Computed values

Compound	System	Functional	Remark	Site-projected s spin magnetisation (PAW sphere) [electrons]	p-electron spin moment of the atom within its PAW sphere [electrons]
a-InGaZnO4 (cooling rate 3 K/ps)	O atom (neighbours Ga at 1.96 Å (which has 4 O), Ga at 1.96 Å (4 O), Zn at 2.13 Å (5 O), In at 2.30 Å (6 O); 2.68 Å from the defect) at an O vacancy (charge +1; the missing O was bonded to 1 In, 1 Ga and 2 Zn; nearest metals In at 1.7 Å, Ga at 2.0 Å, Zn at 2.3 Å, Zn at 2.6 Å and Ga at 3.5 Å)	HSE06 on r2SCAN geometries	a learned potential made the glass; this form is never the stable one in HSE06	0.004	0.037